| Formula | System | Theory | Remark | Result |
|---|---|---|---|---|
| α-cristobalite SiO2(101) with single silanols (one OH per surface Si) at 4.9 per nm² | reaction O-MoCl4* + Si2H6 → O-MoHCl3* + SiH2(SiH3)Cl (ligand swap with a co-reactant; following O-H* + MoCl5 → O-MoCl4* + HCl; the grafted Mo is bonded to one O of the surface), 1.63 nm² cell | transition-state theory on rev-vdW-DF2//r2SCAN+rVV10 | not checked against measurements | log10 of the reaction rate per free site in s⁻¹ from the gas at 1 Torr and 100 °C -4.7; log10 of the reaction rate per free site in s⁻¹ from the gas at 1 Torr and 200 °C -3.5; log10 of the reaction rate per free site in s⁻¹ from the gas at 1 Torr and 300 °C -2.6; log10 of the reaction rate per free site in s⁻¹ from the gas at 1 Torr and 400 °C -2.0; log10 k (s⁻¹) for barrier crossing from the adsorbed state, 100 °C 2.1; log10 k (s⁻¹) for barrier crossing from the adsorbed state, 200 °C 4.0 |
| bromine-terminated silicon (111) with one Si-Br bond per top-layer atom | etch step (*Si)3SiBr + HF(g) → (*Si)3SiF + HBr(g) (HF replacing Br), 1.15 nm² cell | transition-state theory on rev-vdW-DF2//r2SCAN+rVV10 | r2SCAN+rVV10 missed its lab check on barriers; a higher saddle may lie on the way | log10 of the reaction rate per free site in s⁻¹ from the gas phase at 1 Torr and 25 °C -20.1; log10 of the reaction rate per free site in s⁻¹ from the gas phase at 1 Torr and 250 °C -10.4; log10 of the reaction rate per free site in s⁻¹ from the gas phase at 1 Torr and 600 °C -5.1; log₁₀ of the surface reaction rate constant k (s⁻¹) from the adsorbed state at 25 °C -14.1; log₁₀ of the surface reaction rate constant k (s⁻¹) from the adsorbed state at 250 °C -3.5 |